compound & symmetry & experimental value & theory & remark & result \\
\hline
tetragonal AuCuIn4 & I422 & - & DFT (PBEsol) & - & D_calc 9.752 g/cm³; mean nearest-neighbour distance 2.810 Å; cell parameter a 6.800 Å; c lattice constant 5.302 Å; mean Au-site bond distance (CN = 10) 2.842 Å \\
trigonal MnNbCl6 & P-31m & - & rev-vdW-DF2 & - & D_calc 3.070 g/cm³; mean nearest-neighbour distance 2.426 Å; cell parameter a 6.189 Å; c lattice constant 5.880 Å; mean Cl-site bond distance (CN = 2) 2.455 Å \\
trigonal AlBAs2 & P-3m1 & - & PBE+D3(BJ) & - & D_calc 4.458 g/cm³; mean nearest-neighbour distance 2.173 Å; cell parameter a 3.410 Å; mean As-site bond distance (CN = 3) 2.260 Å \\
trigonal Pt2S2SeTe & P3m1 & - & r2SCAN+D3(BJ) & - & D_calc 8.851 g/cm³; mean nearest-neighbour distance 2.513 Å; cell parameter a 3.585 Å; c lattice constant 11.14 Å; mean Pt-site bond distance (CN = 6) 2.537 Å \\
trigonal SiSbCl & P3m1 & - & rev-vdW-DF2 & - & D_calc 4.049 g/cm³; mean nearest-neighbour distance 2.716 Å; cell parameter a 3.984 Å; c lattice constant 5.529 Å; mean Cl-site bond distance (CN = 3) 2.958 Å \\
cubic Tl2SeBr6 & Fm-3m & - & r2SCAN meta-GGA & - & D_calc 5.655 g/cm³; mean nearest-neighbour distance 2.824 Å; cell parameter a 10.43 Å; mean Tl-site bond distance (CN = 12) 3.689 Å \\
tetragonal Sn2OS & P-4m2 & - & rev-vdW-DF2 & - & D_calc 5.364 g/cm³; mean nearest-neighbour distance 2.520 Å; cell parameter a 4.330 Å; c lattice constant 4.713 Å; mean Sn-site bond distance (CN = 4) 2.520 Å \\
hexagonal Sn3N4 (tin(IV) nitride) & P63 & Sn3N4 (γ, spinel, Fd-3m): density = 7.42 g/cm³ & DFT (PBEsol) & - & D_calc 5.904 g/cm³; mean nearest-neighbour distance 2.029 Å; cell parameter a 8.829 Å; c lattice constant 3.434 Å; minimum Sn–neighbor distance d_min 2.024 Å \\
orthorhombic InB2N3 & Amm2 & - & rVV10 & - & D_calc 4.184 g/cm³; mean nearest-neighbour distance 1.540 Å; cell parameter a 6.633 Å; unit-cell edge length b 2.737 Å; c lattice constant 15.61 Å; mean In-site bond distance (CN = 3) 2.035 Å \\
tetragonal ordered GeTe0.5S0.5 & P4/mmm & - & r2SCAN meta-GGA & - & D_calc 5.413 g/cm³; mean nearest-neighbour distance 2.859 Å; cell parameter a 4.045 Å; c lattice constant 5.718 Å; mean Ge-site bond distance (CN = 6) 2.860 Å \\
Ta2Al3 & P4/m & - & DFT (PBEsol) & - & D_calc 9.156 g/cm³; mean nearest-neighbour distance 2.697 Å; cell parameter a 6.279 Å; c lattice constant 4.074 Å; mean Al-site bond distance (CN = 12) 2.832 Å \\
NbW2MoTe8 & Pmm2 & - & rev-vdW-DF2 & - & D_calc 8.439 g/cm³; mean nearest-neighbour distance 2.748 Å; cell parameter a 3.588 Å; unit-cell edge length b 13.94 Å; c lattice constant 6.206 Å; mean Te-site bond distance (CN = 3) 2.759 Å \\
tetragonal BaSrMn2O6 & P4/mmm & - & DFT (PBEsol) & not the ground state & D_calc 6.293 g/cm³; mean nearest-neighbour distance 2.069 Å; cell parameter a 3.848 Å; c lattice constant 7.680 Å; mean Mn-site bond distance (CN = 6) 1.923 Å \\
orthorhombic ordered Hf0.75Zr0.25O2 & Amm2 & - & r2SCAN meta-GGA & - & D_calc 9.370 g/cm³; mean nearest-neighbour distance 2.062 Å \\
CuAu-type In0.5Ga0.5As & - & - & DFT (PBE) & - & D_calc 5.209 g/cm³; mean nearest-neighbour distance 2.555 Å; cell parameter a 4.215 Å; c lattice constant 5.999 Å; mean As-site bond distance (CN = 4) 2.589 Å \\
orthorhombic GeTiO4 & Pmn21 & - & DFT (PBEsol) & - & D_calc 5.155 g/cm³; mean nearest-neighbour distance 1.904 Å; cell parameter a 2.910 Å; unit-cell edge length b 9.044 Å; c lattice constant 4.516 Å; mean Ti-site bond distance (CN = 6) 1.951 Å \\